Simulation summary

Q: What does r2SCAN give for a Si dangling bond (backed by three C) near the interface of nitrided SiO2 on the polar faces of 4H-SiC (0.7 Å into the 4H-SiC from interface 1, the Si face, (0001), of 4H-SiC against nitrided SiO2, total charge 0, reaction: Si-F + H2O → Si-OH + HF) (remark: one path at one site in one model; an end point may not be fully relaxed; the path dips below its start; not checked against measurements)?
A: The forward barrier is 1.25 eV and the reaction energy (final less initial state) is -0.27 eV.